Calculated properties

Calculations on layered MnLi$_2$O$_3$ (+3% biaxial strain in the (001) plane) with MACE-MPA-0 (machine-learned potential) yield a strain energy of 15.76 meV/atom and an average in-plane stress (tensile positive) of 9.116 GPa.